First-principles data

With DFT-PBEsol, we obtain for MoTaNb<sub>2</sub>C<sub>2</sub> (P3m1, No. 156) a resistivity at 300 K of 22.4 μΩ cm. With hybrid DFT (HSE06), we obtain for Ta2Co3Cu (R-3m) a volume of 12.6 Å³/atom. With DFT (r2SCAN), we obtain for In<sub>2</sub>GaAlAs<sub>4</sub> (P3m1, No. 156) (on the lattice of In2GaAlP4) a lowest optical phonon at the zone centre (negative if imaginary) of 26.96 cm⁻¹. Calculations on GaAl<sub>2</sub>P<sub>3</sub> (I-4m2, No. 119) (+1.2% uniaxial strain along [001]) with DFT (r2SCAN) yield a volume of 20.5 Å³/atom.